Sc4FeRu3In4 (space group Imm2, orthorhombic) | BEEF-vdW (remark: doubtful: it includes the strain energy of another functional's geometry) | energy relative to the composition-weighted average of ScRuIn and ScFeIn in their I4mm forms: 9.397 meV per atom